crystal  space group  theory  result
CaLaNi2  Amm2, #38  r2SCAN  interband ε2 (3 eV) 13; interband ε2 (5 eV) 3.9
BaPdZnIn2  P4/nmm, #129  r2SCAN  interband ε2 (0.5 eV) 86; interband ε2 (0.75 eV) 47; interband ε2 (1 eV) 36; interband ε2 (1.25 eV) 29; interband ε2 (1.5 eV) 24; interband ε2 (2 eV) 13
AgGa2Se4  P-42m  r2SCAN+rVV10  interband ε2 (3 eV) 1.5; interband ε2 (5 eV) 8.1
Ta4NbRh  Cmmm, #65  r2SCAN  interband ε2 (3 eV) 19; interband ε2 (5 eV) 12